Crystal; Space group; System; Method; Result; lab value
Rb₂MnClF₄; P4/mmm; -; r²SCAN+U; net magnetic moment 0.00 μB/atom; -
GdHSe; P-6m2; -; r²SCAN; volume 17.2 Å³/atom; -
Mn₂GeO₄; I4̄; -; r²SCAN+U; "largest atomic moment 4.06 μB; magnetisation 0.00 T; lead of parallel spins over the best other order -80.2 meV per magnetic atom"; -
LiMgH3; R3c; -; r²SCAN; "density 1.22 g/cm³; energy above competing phases 9 meV/atom; cohesive energy 2.40 eV/atom"; -
BaMnZnAs₂; I4̄m2; -; r²SCAN; volume 23.2 Å³/atom; -
LiTl₃F₆; Fm3̄m; -; HSE; formation energy -2.09 eV/atom; -
Mo2Te3S; Cm; no spin; r²SCAN+D4; formation energy -0.45 eV/atom; -
MoO(PO₄); P4/n; -; r²SCAN; "density 4.18 g/cm³; cohesive energy 5.55 eV/atom"; density 4.06 g/cm³ (single crystal, directly measured density)
CuCo₄O₅; C2/m; -; r²SCAN+U; net magnetic moment 0.00 μB/atom; -
BaSrCe2O6; P21/m; -; HSE; computed least direct gap 4.17 eV; -
Zn3MnS4; P3m1; -; r²SCAN; formation energy -1.01 eV/atom; -
CoIr₂Se₄; Fd3̄m; -; r²SCAN+rVV10; volume 19.7 Å³/atom; -
CsRhAuAs; P4/nmm; -; PBEsol with the coupling to phonons; Sommerfeld coefficient γ 3.04 mJ/(mol K²); -
Ni₂MnTeO₆; R3; -; r²SCAN+U; "density 6.09 g/cm³; energy above competing phases 34 meV/atom"; -
CoFe₂TcO₆; R3; -; r²SCAN+U; density 5.79 g/cm³; -
K₂Mo₃Se₇; P321; -; r²SCAN; computed least direct gap 0.43 eV; -